First-principles data

Calculations on gaseous InCl2(NC4H8)⁻ (doublet, anion of: dichloro(pyrrolidino)indium) with ωB97X-D3(BJ) yield an energy of zero-point vibrations of 3.271 eV.

Calculations on gaseous GeH2(tBu) (name: (tert-butyl)dihydridogermanium) with ωB97X-D3(BJ) yield an energy of zero-point vibrations of 3.706 eV.

Calculations on gaseous SiCl2(thf)⁺ (doublet, cation of: dichloro(tetrahydrofuran)silicon) with ωB97X-D3(BJ) yield an energy of zero-point vibrations of 3.384 eV.

With ωB97X-D3(BJ), we obtain for gaseous B(CF3)2⁺ (singlet, rearranged, cation of: bis(trifluoromethyl)boron) an energy of zero-point vibrations of 0.873 eV.

With ωB97X-D3(BJ), we obtain for gaseous Nb(OMe)3⁺ (doublet, cation of: trimethoxoniobium) an energy of zero-point vibrations of 3.440 eV.

Calculations on gaseous Al(SiH3)3⁺ (doublet, cation of: tris(silyl)aluminium) with ωB97X-D3(BJ) yield an energy of zero-point vibrations of 2.027 eV.

With ωB97X-D3(BJ), we obtain for gaseous CuO (name: copper monoxide) an energy of zero-point vibrations of 0.037 eV and a vibrational wavenumber in the harmonic approximation of 592 cm^-1.

Calculations on gaseous TiOBr2⁻ (doublet, anion of: dibromooxotitanium) with ωB97X-D3(BJ) yield an energy of zero-point vibrations of 0.119 eV.

With ωB97X-D3(BJ), we obtain for gaseous GeEt3⁻ (singlet, anion of: triethylgermanium) an energy of zero-point vibrations of 5.269 eV.

Calculations on gaseous MoH(CO)4⁻ (singlet, anion of: tetracarbonylhydridomolybdenum) with ωB97X-D3(BJ) yield an energy of zero-point vibrations of 1.034 eV.

Calculations on gaseous SiHMeCl2 (name: dichloro(methyl)silane) with ωB97X-D3(BJ) yield an energy of zero-point vibrations of 1.350 eV, a harmonic frequency of the softest vibrational mode of 167 cm^-1 and a harmonic wavenumber of the highest-frequency mode of 3160 cm^-1.

With ωB97X-D3(BJ), we obtain for gaseous AlMe(O2CH)⁻ (singlet, rearranged, anion of: (formato)(methyl)aluminium) an energy of zero-point vibrations of 1.566 eV.

With ωB97X-D3(BJ), we obtain for gaseous LuCl2⁻ (singlet, anion of: lutetium dichloride) an energy of zero-point vibrations of 0.036 eV.

Calculations on gaseous MgCl(NCO)⁻ (doublet, anion of: chloro(isocyanato)magnesium) with ωB97X-D3(BJ) yield an energy of zero-point vibrations of 0.378 eV, a harmonic frequency of the softest vibrational mode of 41 cm^-1 and a harmonic wavenumber of the highest-frequency mode of 2313 cm^-1.

With ωB97X-D3(BJ), we obtain for gaseous InMe2(SMe)⁺ (doublet, cation of: (methanethiolato)dimethylindium) an energy of zero-point vibrations of 3.001 eV.

With ωB97X-D3(BJ), we obtain for gaseous Fe(C2H4)(CO)3⁺ (quartet, cation of: tricarbonyl(ethylene)iron) (remark: a ground state's spin is unsure) an energy of zero-point vibrations of 2.064 eV.

Calculations on gaseous AlO(OH)⁺ (doublet, cation of: hydroxooxoaluminium) with ωB97X-D3(BJ) yield an energy of zero-point vibrations of 0.408 eV, a harmonic frequency of the softest vibrational mode of 103 cm^-1 and a harmonic wavenumber of the highest-frequency mode of 3975 cm^-1.

Calculations on gaseous IrH(CO)2⁻ (doublet, anion of: dicarbonylhydridoiridium) with ωB97X-D3(BJ) yield an energy of zero-point vibrations of 0.602 eV, a harmonic frequency of the softest vibrational mode of 84 cm^-1 and a harmonic wavenumber of the highest-frequency mode of 2018 cm^-1.

With ωB97X-D3(BJ), we obtain for gaseous P(tBu) (name: (tert-butyl)phosphorus) an energy of zero-point vibrations of 3.321 eV.

Calculations on gaseous HfCp(NMe2)⁻ (doublet, anion of: (cyclopentadienyl)(dimethylamido)hafnium) with ωB97X-D3(BJ) yield an energy of zero-point vibrations of 4.436 eV.

With ωB97X-D3(BJ), we obtain for gaseous CrI (name: chromium monoiodide) an energy of zero-point vibrations of 0.016 eV and a vibrational wavenumber in the harmonic approximation of 257 cm^-1.

Calculations on gaseous Ge(OH)(dmap)⁺ (doublet, cation of: (1-dimethylamino-2-propoxo)(hydroxo)germanium) with ωB97X-D3(BJ) yield an energy of zero-point vibrations of 5.142 eV.

With ωB97X-D3(BJ), we obtain for gaseous HfCp(OH) (name: (cyclopentadienyl)(hydroxo)hafnium) an energy of zero-point vibrations of 2.630 eV.

Calculations on gaseous InMeF(dmp)⁺ (doublet, cation of: (3-dimethylaminopropyl)fluoro(methyl)indium) with ωB97X-D3(BJ) yield an energy of zero-point vibrations of 5.608 eV.

With ωB97X-D3(BJ), we obtain for gaseous CH2I (name: iodomethyl radical) an energy of zero-point vibrations of 0.601 eV.

Calculations on gaseous Cu(NMe2)2⁺ (singlet, cation of: bis(dimethylamido)copper) with ωB97X-D3(BJ) (remark: a ground state's spin is unsure) yield an energy of zero-point vibrations of 4.395 eV.

Calculations on gaseous HNiPr2⁺ (doublet, cation of: diisopropylamine) with ωB97X-D3(BJ) yield an energy of zero-point vibrations of 5.593 eV.

With ωB97X-D3(BJ), we obtain for gaseous Ga(acac)2⁺ (singlet, cation of: bis(acetylacetonato)gallium) an energy of zero-point vibrations of 6.228 eV.

Calculations on gaseous AlH2Cl⁻ (doublet, anion of: chlorodihydridoaluminium) with ωB97X-D3(BJ) yield an energy of zero-point vibrations of 0.354 eV.

Calculations on gaseous SnCl(NMe2) (name: chloro(dimethylamido)tin) with ωB97X-D3(BJ) yield an energy of zero-point vibrations of 2.273 eV.

Calculations on gaseous YCl2⁻ (singlet, anion of: yttrium dichloride) with ωB97X-D3(BJ) yield an energy of zero-point vibrations of 0.038 eV.

With ωB97X-D3(BJ), we obtain for gaseous Se(OH)(OEt)⁻ (doublet, anion of: ethoxo(hydroxo)selenium) an energy of zero-point vibrations of 2.229 eV.